* Sn₂LaSrAs in P2₁/m: r²SCAN+rVV10 heat of formation -1.07 eV per atom
* sulphur trioxide in P2₁/c: DFT-r2SCAN electronic dielectric constant 2.47